Simulation summary

At the hybrid DFT (HSE06) level, Al₅NiY in P4/mmm (remark: doubtful: it includes the strain energy of another functional's geometry) shows a ΔHf of -0.51 eV/atom.

According to DFT-LDA, ordered LaRuSi₀.₅Ge₀.₅ in Imma (remark: doubtful: it includes the strain energy of another functional's geometry) has a ΔHf of -0.72 eV/atom.

At the DFT-LDA level, CuPdYMg in F4̄3m shows a ΔHf of -0.49 eV/atom.

According to DFT-LDA, Al3BP3As in Pmm2 has a ΔHf of -0.36 eV/atom.

According to hybrid DFT (HSE06), HgNa₂SiSe₄ in I4̄2m has a ΔHf of -0.75 eV/atom.

At the DFT (r2SCAN) level, BiAgSTe in R3m shows a ΔHf of -0.23 eV/atom.

At the DFT (r2SCAN) level, LaNi in R-3m shows a ΔHf of -0.24 eV/atom. When LaNi (CrB type, Cmcm) is measured, the formation enthalpy is -49.6 kJ/mol.

At the DFT (PBEsol) level, ordered PbSe₁.₅S₀.₅ in Pm shows a ΔHf of -0.25 eV/atom.